{"compound": "Br6CsGeSc", "space_group": "P312", "system": "(11-20)-oriented surface, 10.5 Å thick", "method": "PET-OMat-S (machine-learned potential)", "specific surface energy [J m-2]": 0.1}
{"compound": "Cd3Hg2STe4", "space_group": "P1", "system": "(010) surface, 4.5 Å film", "method": "SevenNet-l3i5+D3(BJ) (machine-learned potential)", "specific surface energy [J m-2]": 0.3}
{"compound": "IrKSe2", "space_group": "R-3m", "system": "(11-20)-oriented surface, 5.8 Å thick", "method": "N12-SX", "remark": "doubtful: it includes the strain energy of another functional's geometry", "specific surface energy [J m-2]": 0.9}
{"compound": "Ga2OY4", "space_group": "I4/mmm", "system": "(100)-oriented surface, 11.2 Å thick", "method": "MACE-MPA-0 (machine-learned potential)", "specific surface energy [J m-2]": 0.9}
{"compound": "Co2FeRh", "space_group": "I-4m2", "system": "(100)-oriented surface, 7.2 Å thick", "method": "r2SCAN meta-GGA", "specific surface energy [J m-2]": 2.3}
{"compound": "Nb10Mo", "space_group": "C2/m", "system": "(001) surface, 6.2 Å film", "method": "MACE-MPA-0 (machine-learned potential)", "specific surface energy [J m-2]": 2.5}
{"compound": "La2O", "space_group": "P4/mmm", "system": "(110)-oriented surface, 7.7 Å thick", "method": "BLYP", "remark": "doubtful: it includes the strain energy of another functional's geometry", "specific surface energy [J m-2]": 0.6}
{"compound": "Hf3N4Zr2", "space_group": "C2/m", "system": "(110)-oriented surface, 12.1 Å thick", "method": "GGA-PBEsol", "specific surface energy [J m-2]": 2.8}
{"compound": "FeB-type titanium monoboride", "system": "(110)-oriented surface, 4.1 Å thick", "method": "GGA-PBEsol", "specific surface energy [J m-2]": 3.4}
{"compound": "MgHgS2", "space_group": "Cm", "system": "(010) surface, 10.3 Å film", "method": "HSE06 hybrid DFT", "specific surface energy [J m-2]": 0.4}
{"compound": "disilver trioxide (Ag2O3)", "space_group": "Fdd2", "system": "(110)-oriented surface, 12.1 Å thick", "method": "DFT-LDA", "remark": "doubtful: it includes the strain energy of another functional's geometry", "specific surface energy [J m-2]": 1.7}
{"compound": "plutonium ditelluride (PuTe2)", "space_group": "P4/nmm", "system": "(101)-oriented surface, 7.8 Å thick", "method": "GGA-PBEsol", "specific surface energy [J m-2]": 0.7}
{"compound": "titanium diselenide (TiSe2)", "space_group": "Fd-3m", "system": "(001)-oriented surface, 12.6 Å thick", "method": "PET-MAD-S 1.6+D3(BJ) (machine-learned potential)", "specific surface energy [J m-2]": 0.7}
{"compound": "CoNi2Pt", "space_group": "I-4m2", "system": "(100)-oriented surface, 5.4 Å thick", "method": "HSE06 hybrid DFT", "remark": "doubtful: it includes the strain energy of another functional's geometry", "specific surface energy [J m-2]": 1.7}
{"compound": "Al2As5B2Ga", "space_group": "R3m", "system": "(11-20)-oriented surface, 7.5 Å thick", "method": "rev-vdW-DF2", "remark": "doubtful: it includes the strain energy of another functional's geometry", "specific surface energy [J m-2]": 0.6}
{"compound": "AlAs4In3", "space_group": "P3m1", "system": "(11-20)-oriented surface, 6.3 Å thick", "method": "PET-OMAD-S (machine-learned potential)", "specific surface energy [J m-2]": 0.5}